InGaAlP3 (P3m1)
functional: PET-OMat-S (machine-learned potential)
stiffness matrix element C44: 35.46 GPa

PbZn4Se5 (I4/mmm), P = 4.5 GPa
functional: DFT-PBEsol
calculated VBM–CBM gap: 0.00 eV

Hg2BeTe3 (P3m1)
functional: PBE+D3(BJ)
E_form: -0.09 eV per atom

Ge3Si (P3m1), -1.5% biaxial strain parallel to (0001)
functional: DFT-PBE
volume: 22.5 Å³ per atom